Simulation summary

Task: estimate the a collision-limit estimate on PBE0-D3(BJ) with Lindemann falloff result for the gas-phase reaction Al(N(CH3)2)2(dmap) → Al(N(CH3)2)(dmap) + N(CH3)2 (dmap: 1-dimethylamino-2-propoxide) (remark: not checked against measurements).
Answer: lg(k_upper / s⁻¹) at 300 °C, 100 Pa of N2 -13.8

Q: What does DD-r²SCAN give for iridium at the hafnium position in baddeleyite-type HfO2 (μ_tot(q = -5) = 0 μB, μ_tot(q = -6) = 1 μB, q = -5 in a metastable atomic configuration) (remark: the same atoms are lower as another defect; an unsure charge correction)?
A: The (5-/6-) transition level above the valence band is 6.00 eV and the (5-/6-) transition level below the conduction band is 0.58 eV.

Q: What does r²SCAN+rVV10 give for rutile TiO2 ((001) film strained 25% of the way to the lattice of RuO2, space group P42/mnm) (remark: not checked against measurements)?
A: The relative contribution of O orbitals to the VB edge is 0.98 and the relative contribution of Ti orbitals to the CB edge is 0.97.

Q: What does HSE06 ΔSCF on r²SCAN+rVV10 geometries give for a surface Si atom (bonded to 4 O, and to N of the adsorbate; 3.0 Å below the adsorbate-free surface's top heavy atom) beside intact adsorbed imidazole on amorphous SiO2 surface at a coverage of 4.1 F atoms per nm² (adsorbate coverage of 0.69 per nm²) (remark: its lab check passed, but had no case like this; one small patch, and a learned potential made the glass; the surface is metastable, as it has a lower form)?
A: The Si 2p3/2 BE (vs. E_vac of the adsorbate-free surface, one-point calibration to experiment) is 109.28 eV and the Si 2p3/2 binding energy shift relative to the substrate peak is -0.29 eV.

Q: What does HSE06 on r²SCAN geometries give for a Zn atom (bonded to 6 O; to 4 O without the defect; 2.65 Å from the defect) at interstitial H (charge -1; as a hydroxyl; nearest metals Ga at 2.3 Å, Zn at 2.3 Å, Zn at 2.4 Å, Zn at 2.6 Å and Zn at 2.7 Å) in amorphous oxide of Ga and Zn in the atomic ratio 1:2 (remark: such values missed their lab check; a learned potential made the glass; metals trap two of the electrons, and in HSE06 such forms are almost never as stable as charge +1; includes a lasting rearrangement of the glass)?
A: The ⁶⁷Zn quadrupole coupling constant (C_Q) is -10.1 MHz.

Task: estimate the a mean-field microkinetic model on RPBE//rev-vdW-DF2 (worse than guessing on published processes) result for thermal ALD of NiSi on Ni/Si-terminated NiSi(111) from Ni(iPr-amd)2, then SiH3Cl (doses: 10 Pa for 2 s then 100 Pa for 10 s, with 5 s purges, iPr-amd: N,N'-diisopropylacetamidinate) (remark: this model missed its lab check; growth from the precursor alone may be false; the precursor already loosens a ligand as it lands; the model has no sink for the precursor's carbon, so any that stays limits growth; some by-products' volatility is assumed; no growth of NiSi; that may be false, as this functional puts deposition too far uphill).
Answer: net Ni growth per cycle at 100 °C 0.00 atoms/nm², net Si growth per cycle at 100 °C 0.00 atoms/nm², net Ni growth per cycle at 200 °C 0.00 atoms/nm², net Si growth per cycle at 200 °C 0.00 atoms/nm², net Ni growth per cycle at 300 °C 0.00 atoms/nm² and net Si growth per cycle at 300 °C 0.00 atoms/nm²

Q: What does r²SCAN give for an O atom (bonded to 3 In and 1 Ga at 2.06 to 2.22 Å) in amorphous oxide of In and Ga in the atomic ratio 1:1 (quenched structure 4, no defects) (remark: such values missed their lab check; a learned potential made the glass)?
A: The oxygen-17 quadrupolar coupling C_Q is 1.62 MHz and the η_Q is 0.57.

Task: estimate the HSE result for zinc at the gallium position in β-Ga2O3 (space group C2/m) (fourfold-coordinated (tetrahedral) Ga site, net charge -1).
Answer: d_Zn–O (3 nearest O) 1.93 Å, harmonic zinc–oxygen stretch constant for the 3 closest oxygen atoms 8.2 eV/Å², distance between Zn and its 4th closest O neighbour 1.97 Å and bond-stretching force constant k between Zn and its 4th closest O atom 5.9 eV/Å²

Q: What does ωB97M-V//ωB97X-D3(BJ) give for the gas-phase dissociative ionization e⁻ + SiEt(OMe)3 → SiEt(OMe)2⁺ + OCH3 + 2 e⁻ (remark: not checked against measurements)?
A: The thermodynamic threshold energy at 0 K is 11.00 eV.

Task: estimate the RPBE on PBEsol geometries result for interstitial O at the prismatic ⟨a⟩ edge dislocation in Ti (space group P63/mmc) (Burgers vector 1/3⟨11-20⟩, line along [0001], glide plane (1-100), one defect per 9.2 Å of line) (remark: the same calculation in r2SCAN missed its lab check in other metals; may be wrong, to judge by measurements).
Answer: binding energy to the dislocation (positive = attractive) 0.08 eV

Task: estimate the PBEsol + Boltzmann transport with a constant mean free path result for L12 TaIr3 (space group Pm-3m) (r2SCAN lattice parameters and atomic positions) (remark: not checked against measurements).
Answer: three-axis-averaged transverse orbital Δρ/ρ(0) at Bℓ = 100 T nm (ℓ the mean free path) 0.43 %, three-axis-averaged transverse orbital Δρ/ρ(0) at Bℓ = 1000 T nm (ℓ the mean free path) 22 %, longitudinal orbital magnetoresistance Δρ/ρ at Bℓ = 100 T nm, averaged over three axes 0.055 % and longitudinal orbital magnetoresistance Δρ/ρ at Bℓ = 1000 T nm, averaged over three axes 1.0 %

Q: What does GGA-PBEsol give for a W adatom on a pseudomorphic monolayer of Au on W(110) (remark: not checked against measurements; the adatom is metastable, as it's lower once it enters or rearranges the surface; functionals disagree on its spin; the added element's arrangement is assumed)?
A: The adatom migration barrier for hopping in the most favorable direction is 0.684 eV and the energy barrier for the exchange mechanism with a surface atom is 0.280 eV.